| Crystal | Symmetry | System | Method | Remark | Result |
|---|---|---|---|---|---|
| rhombohedral AlGeSe₃ | #148 | temperature: 300 | r²SCAN+D4 | - | lattice thermal conductivity in r2SCAN with dispersion forces at 300 K in the best direction 8.8 W/(m K); mean lattice thermal conductivity with one isotope of each element at 300 K by the Boltzmann equation in r2SCAN 6.48 W/(m K); share of the heat-carrying phonons' scattering that is by four-phonon collisions at 300 K by the Boltzmann equation in r2SCAN 3.0 %; free path beyond which half of the heat is carried at 300 K by the Boltzmann equation in r2SCAN 73.8 nm; lattice thermal conductivity along a at 300 K by the Boltzmann equation in r2SCAN 8.79 W/(m K); lattice thermal conductivity along b at 300 K by the Boltzmann equation in r2SCAN 8.79 W/(m K) |
| monoclinic GaS₄Sb | #10 | - | r²SCAN+rVV10 | - | lattice thermal conductivity in r2SCAN with dispersion forces at 300 K in the best direction 8.4 W/(m K) |
| SnGeS4 | P2/m | - | r²SCAN+rVV10 | - | lattice thermal conductivity in r2SCAN with dispersion forces at 300 K in the best direction 9.5 W/(m K) |
| rhombohedral GeInS₃ | #148 | - | r²SCAN+rVV10 | - | lattice thermal conductivity in r2SCAN with dispersion forces at 300 K in the best direction 7.6 W/(m K) |
| alpha-GeS | - | - | r²SCAN+D4 | - | lattice thermal conductivity in r2SCAN with dispersion forces at 300 K in the best direction 10.8 W/(m K) |
| CdI2-type HfS₂ | - | - | r²SCAN+D4 | - | lattice thermal conductivity in r2SCAN with dispersion forces at 300 K in the best direction 18.6 W/(m K) |
| orthorhombic GeSe | - | - | r²SCAN+D4 | - | lattice thermal conductivity in r2SCAN with dispersion forces at 300 K in the best direction 9.4 W/(m K) |
| monoclinic HfS₅SeZr | #6 | - | r²SCAN+rVV10 | - | lattice thermal conductivity in r2SCAN with dispersion forces at 300 K in the best direction 16.7 W/(m K) |
| NdPdBr | P-3m1 | - | r²SCAN+rVV10 | - | lattice thermal conductivity in r2SCAN with dispersion forces at 300 K in the best direction 1.9 W/(m K) |
| tetragonal ILaO | #129 | - | r²SCAN+rVV10 | - | lattice thermal conductivity in r2SCAN with dispersion forces at 300 K in the best direction 8.52 W/(m K) |
| HfS2Br2 | C2/m | - | r²SCAN+D4 | - | lattice thermal conductivity in r2SCAN with dispersion forces at 300 K in the best direction 6.0 W/(m K) |
| SiSe | Cmc21 | - | r²SCAN+D4 | - | lattice thermal conductivity in r2SCAN with dispersion forces at 300 K in the best direction 15.1 W/(m K) |
| HfZrS6 | Pm | - | r²SCAN+D4 | - | lattice thermal conductivity in r2SCAN with dispersion forces at 300 K in the best direction 21.9 W/(m K) |
| monoclinic SSeSi | #14 | - | r²SCAN+D4 | - | lattice thermal conductivity in r2SCAN with dispersion forces at 300 K in the best direction 6.0 W/(m K) |
| triclinic Ge₂Te₃ | #1 | temperature: 300 | r²SCAN+D4 | - | lattice thermal conductivity in r2SCAN with dispersion forces at 300 K in the best direction 0.60 W/(m K); mean lattice thermal conductivity with one isotope of each element at 300 K by the Boltzmann equation in r2SCAN 0.44 W/(m K); share of the heat-carrying phonons' scattering that is by four-phonon collisions at 300 K by the Boltzmann equation in r2SCAN 22.0 %; free path beyond which half of the heat is carried at 300 K by the Boltzmann equation in r2SCAN 16.2 nm; lattice thermal conductivity along a at 300 K by the Boltzmann equation in r2SCAN 0.58 W/(m K); lattice thermal conductivity along b at 300 K by the Boltzmann equation in r2SCAN 0.49 W/(m K) |
| rhombohedral AlSSi | #166 | - | r²SCAN+D4 | - | lattice thermal conductivity in r2SCAN with dispersion forces at 300 K in the best direction 43.5 W/(m K) |
| rhombohedral O₉Te₄ | #148 | - | r²SCAN+rVV10 | - | lattice thermal conductivity in r2SCAN with dispersion forces at 300 K in the best direction 3.4 W/(m K) |
| β-PbO | Pbcm | - | r²SCAN+rVV10 | - | lattice thermal conductivity in r2SCAN with dispersion forces at 300 K in the best direction 6.8 W/(m K) |
| monoclinic AsSe₂ | #5 | - | r²SCAN+D4 | - | lattice thermal conductivity in r2SCAN with dispersion forces at 300 K in the best direction 1.3 W/(m K) |
| trigonal Al₂MgS₄ | #164 | - | r²SCAN+rVV10 | - | lattice thermal conductivity in r2SCAN with dispersion forces at 300 K in the best direction 26.6 W/(m K) |
| rhombohedral Gd₂I₂Sn | #166 | temperature: 300 | r²SCAN+rVV10 | without scattering by spins | lattice thermal conductivity in r2SCAN with dispersion forces at 300 K in the best direction 4.9 W/(m K); mean lattice thermal conductivity with one isotope of each element at 300 K by the Boltzmann equation in r2SCAN 3.57 W/(m K); lattice thermal conductivity along a at 300 K by the Boltzmann equation in r2SCAN 4.90 W/(m K); lattice thermal conductivity along b at 300 K by the Boltzmann equation in r2SCAN 4.90 W/(m K); lattice thermal conductivity along c at 300 K by the Boltzmann equation in r2SCAN 0.80 W/(m K) |
| trigonal ILaNi | #164 | temperature: 300 | r²SCAN+rVV10 | - | lattice thermal conductivity in r2SCAN with dispersion forces at 300 K in the best direction 3.1 W/(m K); mean lattice thermal conductivity with one isotope of each element at 300 K by the Boltzmann equation in r2SCAN 2.31 W/(m K); share of the heat-carrying phonons' scattering that is by four-phonon collisions at 300 K by the Boltzmann equation in r2SCAN 7.0 %; free path beyond which half of the heat is carried at 300 K by the Boltzmann equation in r2SCAN 17.0 nm; lattice thermal conductivity along a at 300 K by the Boltzmann equation in r2SCAN 3.14 W/(m K); lattice thermal conductivity along b at 300 K by the Boltzmann equation in r2SCAN 3.14 W/(m K) |